compound  symmetry  case  method  remark  result
O segregated to the coincidence interface between Rh(111) and TiN(001)  -  solute on the most open Rh site, one per 1.00 nm², 16:11 cell match, 4.3° rotation, TiN strain 2.4% and -0.8%  r²SCAN  not checked against measurements; an idealized interface, with no sites tried inside the TiN; the solute relaxes over 1 Å off that site  energy change on moving the solute from an interstitial site in bulk Rh to the segregation site -0.44 eV
Ir on Ta's site in amorphous Ru37Ta37N26  -  mean over sites  PBEsol on r²SCAN geometries  not checked against measurements; a learned potential made the glass; some hops differ from the host atom's; only 2 sites gave a value; sites were chosen for an easy hop of the host's atom  Eb(solute–V_Ta), neighbouring pair, positive for attraction -0.33 eV; activation energy of the vacancy hop relative to that of Ta itself (difference in barriers minus vacancy binding) -0.57 eV
C dangling bond (backed by three C) near the interface of SiO2 on diamond(111)  -  0.8 Å into the diamond from interface 2, total charge 0, reaction: C• + H2 → C-H + H  HSE  one path at one site in one model; not checked against measurements  formation energy of the initial state from the neutral dangling bond and gas-phase H2 0.75 eV; energy of the transition state with respect to the neutral dangling bond plus free H2 0.83 eV; EFS relative to neutral DB + H2(g) 0.51 eV; reaction energy from isolated reactants to isolated products 0.04 eV
polar orthorhombic (Pca21) HfO2 with Zr on 75% of the cation sites  -  stress-free, one quasi-random Zr24Hf8O64 cell  r²SCAN  -  mean static relative permittivity at constant strain 24.7; low-frequency dielectric constant along [100], the long axis, at constant strain 21.2; static dielectric constant along b at fixed strain 26.9; static dielectric constant parallel to the polarization axis c at constant strain 26.0
the gas-phase reaction BH2(nPr) → BH2 + nPr  -  -  a collision-limit estimate on ωB97M(2)//PBE0-D3(BJ)  not checked against measurements  common logarithm of an upper bound on the high-pressure-limit rate constant in s⁻¹ at 200 °C -29.1; common logarithm of an upper bound on the high-pressure-limit rate constant in s⁻¹ at 300 °C -20.7; common logarithm of an upper bound on the high-pressure-limit rate constant in s⁻¹ at 400 °C -14.9
diamond (C)  -  defect pair of a native carbon interstitial and a native carbon interstitial, most stable geometry for each charge state  HSE  -  P_min (q = -1, EF at VBM), lowest principal value of the elastic dipole tensor Pij (P > 0 for expansion) 31.9 eV; middle eigenvalue of the elastic dipole tensor, charge state -1, EF at the valence band maximum (positive for lattice expansion) 59.5 eV; P_max(q = -1, EF = E_VBM), largest eigenvalue of the elastic dipole tensor (positive = expansion) 90.8 eV
wurtzite AlN alloyed with Zn and Si at 16.7% and 16.7% of the cation sites, respectively  -  (0001) film, biaxial strain ε = +1%, one quasi-random cation arrangement in an Al32Zn8Si8N48 cell  r²SCAN+rVV10  -  mass per unit volume 3.749 g/cm³; effective polar phonon frequency (⊥ c) 620 cm-1; effective polar phonon frequency (∥ c) 591 cm-1
the reaction Cu(acac)2* → Cu(acac)* + acac* on Al-terminated θ-CuAl2(001)  -  acac: acetylacetonate  harmonic transition-state theory on rev-vdW-DF2  this method missed its lab check on barriers; the surface itself rearranges; the saddle has no imaginary mode on a rigid slab; it probably has a faster way to split  log10 kb (s⁻¹ per site, unit coverages) at 300 °C -1.8
m-HfO2  -  defect pair of hafnium-site titanium and a hydrogen interstitial defect, most stable geometry for each charge state  HSE  the supercell may bias an open shell's anisotropy; not checked against measurements  (+1/0) charge transition level above the VBM at -1.5% hydrostatic volume change 3.346 eV; (+1/0) charge transition level above the VBM at +1.5% hydrostatic volume change 3.305 eV; Fermi level above EV at which the stable charge state changes between +1 and 0, with -2% biaxial strain in the (001) plane 3.574 eV; Fermi level above EV at which the stable charge state changes between +1 and 0, with +2% biaxial strain in the (001) plane 3.181 eV; defect level E(+1/0) − Ev, uniaxially stressed along [100] to -1% strain 3.376 eV; defect level E(+1/0) − Ev, uniaxially stressed along [100] to +1% strain 3.263 eV
clean TiN(100) slab  -  N atom (bonded to 2 C and Si, and to Ti of the surface; one of 2 alike) of intact adsorbed SiH(NMe2)3, 0.86 nm⁻² coverage  r²SCAN on r²SCAN+rVV10 geometries  the hole is probably overscreened in this small cell  Bader charge on core-ionised N, counting the hole's positive charge -1.26 e; adsorbate's uptake of Bader electrons in response to core ionisation (overstates the charge transfer) 0.43
orthorhombic GeAsSe  Pnna  iron interstitial defect  r²SCAN+rVV10 with HSE06 band edges  a lower state may be missing; such peaks were too low in GaN  peak emission energy Eem for electron capture at charge +2 (if radiative) 1.42 eV
wurtzite AlN with B on 4.17% of the cation sites and Y on 4.17% of the cation sites  -  stress-free, one quasi-random Al44B2Y2N48 cell  r²SCAN+rVV10  -  c-axis longitudinal acoustic velocity with piezoelectric stiffening 10.73 km s⁻¹
gaseous MgCp(SMe)  -  name: (cyclopentadienyl)(methanethiolato)magnesium  B2GP-PLYP-D3(BJ)//ωB97X-D3(BJ)  not checked against measurements  IE_v 8.22 eV; first adiabatic ionization energy 8.02 eV; adiabatic electron affinity Eea 0.25 eV; vertical electron detachment energy of the anion 0.98 eV
pristine W(110)  -  butylphosphonic acid adsorbed, 1.13 nm² of surface per supercell  r²SCAN+rVV10  -  shortest distance from the molecule's O to the surface's W 2.05 Å; maximum adsorption-induced O–H bond stretching in the molecule 4 %; Bader charge of the adsorbate -0.10 e
amorphous multicomponent oxide with In, Ga and Zn cations in a mole ratio of 1:1:2  -  O atom (bonded to 1 In, 1 Ga and 2 Zn; 3.13 Å from the defect) at interstitial H (charge -1; as a hydroxyl; nearest metals Zn at 2.4 Å, Zn at 2.4 Å, Zn at 2.5 Å, Ga at 2.8 Å and In at 3.0 Å)  r²SCAN  such values missed their lab check; a learned potential made the glass; it may ionize in a larger cell; metals trap two of the electrons, and in HSE06 such forms are almost never as stable as charge +1  NQCC C_Q for ¹⁷O 3.42 MHz; EFG tensor asymmetry 0.27
the gas-phase dissociative electron attachment e⁻ + Nb(OH)4 → Nb(OH)3⁻ + OH  -  -  CCSD(T)//ωB97X-D3(BJ)  not checked against measurements; spin-contaminated  thermodynamic threshold (T = 0 K) 3.98 eV